Simulation summary

Crystal  Symmetry  Theory  Remark  Formation energy per atom [eV atom⁻¹]  observed
AlTi3Ge  #221  r2SCAN  -  0.23  -
LuAuSn  F-43m  optB88-vdW  -  -0.74  -
stishovite (silicon(IV) oxide)  -  r2SCAN  doubtful: it includes the strain energy of another functional's geometry  -2.80  formation enthalpy = -874.4 kJ/mol, or -3.0207 eV/atom (stishovite, 298 K)
Al2Ga2SbPAs2  #39  LDA  doubtful: it includes the strain energy of another functional's geometry  -0.32  -